Simulation summary

Q: What does DFT (LDA) give for trigonal TiSSe (space group P3m1, no. 156)?
A: The calculated band gap is 0.00 eV.

Task: estimate the DFT-PBEsol result for cubic NbWCo4 (space group F-43m, no. 216) (uniaxially strained by -0.75% along [110]).
Answer: density of states within about 0.2 eV of the Fermi level 1.678 states/eV per atom, spin polarisation near the Fermi level -6.37 %, largest spin moment on one atom 0.177 μB, energy relative to the unstrained cell 0.762 meV/atom and uniaxial stress, positive in tension -2.636 GPa

Task: estimate the DFT-PBE result for Li2Sn2C3 (space group R3m) (+0.8% biaxial strain in the (0001) plane).
Answer: density of states within about 0.2 eV of the Fermi level 0.358 states/eV per atom, energy relative to the unstrained cell 1.226 meV/atom and mean in-plane stress, positive in tension 1.486 GPa

Task: estimate the DFT (LDA) result for cubic BaF2 (space group Fm-3m).
Answer: bulk modulus 73 GPa
In experiments on it, the bulk modulus is 57 GPa (cubic, polycrystal, 293 K).

Q: What does DFT-PBEsol give for orthorhombic HfSi3O8 (space group Cmmm, no. 65) (remark: doubtful: it includes the strain energy of another functional's geometry)?
A: The energy of formation is -2.86 eV/atom.

Task: estimate the DFT-r2SCAN result for orthorhombic TiWO5 (space group Pmm2, no. 25) (under uniaxial strain of +1.6% in the [010] direction, other dimensions fixed).
Answer: energy relative to the unstrained cell 2.490 meV/atom and uniaxial stress, positive in tension 4.200 GPa

Q: What does DFT-r2SCAN give for tetragonal Ge2SiC (space group P-4m2, no. 115) (-1% (100) biaxial strain)?
A: The volume is 16.2 Å³/atom.

Task: estimate the DFT (LDA) result for Ag2CuSn (space group P3m1).
Answer: energy of formation 0.21 eV/atom

Q: What does DFT-PBEsol give for La2AuO4 (space group I4/mmm) (remark: doubtful)?
A: The density of states within about 0.2 eV of the Fermi level is 0.062 states/eV per atom.

Task: estimate the DFT (LDA) result for rhombohedral In3GaAs2Sb2 (space group R3m, no. 160).
Answer: volume 29.4 Å³/atom

Q: What does DFT-HSE06 give for an isolated sheet of MoS2 (isotropic in-plane strain of +4%)?
A: The calculated smallest direct gap is 1.796 eV.

Task: estimate the WC result for orthorhombic MnCoPtNi (space group Pmmm, no. 47) (-1.5% (100) biaxial strain).
Answer: net moment 1.08 μB/atom